Task: estimate the ωB97M-V/C-PCM//B3LYP-D4 result for the wet-etch step in which H₃PO₄ in water breaks the Al-N bond of the AlN cluster model AlF₂(H₂O)-NHAl(OH)₂(H₂O) (3 added explicit waters, c(etchant) = 1 mol/L, via initial addition of the new group to the metal) (remark: this method missed its lab check; includes the metal's uptake of water; the metal may hold too few waters; forms with a further bridge, which can be much lower, were left out).
Answer: Gibbs free energy of the reactant complex relative to the separated reactants at 25 °C -20.4 kJ/mol, ΔG_TS1 relative to the sum of the isolated reactants (Al–O bond making, T = 25 °C) -16.2 kJ/mol, relative free energy of the pre-cleavage intermediate carrying a new non-aqua ligand on the metal (25 °C, sum of isolated reactants set to zero) -57.8 kJ/mol and relative Gibbs energy of the post-reaction complex (25 °C, separated reactants as zero) -119.1 kJ/mol

Task: estimate the r2SCAN-D4/SMD//B3LYP-D4 result for H₃O⁺-mediated Si–C bond hydrolysis in Si(CH₃)(OH)₂–CH₃ (low-k SiCOH cluster model) in aqueous solution (3 more waters included explicitly, 1 mol dm⁻³ etchant, proceeds dissociatively) (remark: this method missed its lab check; probably too high, as the hydronium must stay beside the bond).
Answer: Gibbs free energy of the reactant complex relative to the separated reactants at 25 °C 22.2 kJ/mol, Gibbs energy of the first transition state relative to the separated reactants (Si-C breaks and H transfer, 25 °C) 144.8 kJ/mol, G_INT − ΣG(isolated reactants) at 25 °C for the bond-broken intermediate with the vacated site unoccupied 97.7 kJ/mol and relative Gibbs energy of the post-reaction complex (25 °C, separated reactants as zero) -59.8 kJ/mol